Simulation summary

MACE-MPA-0 (machine-learned potential) predicts that orthorhombic Sr-Zn compound Sr2Zn3 (Immm) has a bulk modulus K of 28 GPa.